SnCl4 adsorbed on bare CoSi2(111), ending in a Si-Co-Si trilayer, coverage 0.91 per nm², intact by r2SCAN+rVV10 (remark: partly dissociated, with a bond stretched by over 18%; at best metastable, as a reacted form is lower in r2SCAN+rVV10) => shortest Sn(adsorbate)-Si(surface) bond length 2.63 Å, shortest Cl(adsorbate)-Co(surface) bond length 2.46 Å, shortest Cl(adsorbate)-Si(surface) bond length 2.26 Å, maximum change in Sn–Cl bond length upon adsorption 0.586 Å